First-principles data

Compound & System & Functional & Remark & Stable charge state for E$_{F}$ from E$_{V}$ to E$_{C}$ in Si$_{0.5}$Ge$_{0.5}$ [e] \\
\hline
SiO$_{2}$ layer on Si$_{0.5}$Ge$_{0.5}$(001) strained to match silicon in-plane & Si dangling bond (backed by two Si and one Ge, a centre of the Pb family) with added OH near the interface, 0.9 Å into the Si0.5Ge0.5 from interface 1 & r2SCAN meta-GGA & one site in one model; shallow levels aren't counted; a lower structure may be missing; includes a wider rearrangement of the stack & 0.00 \\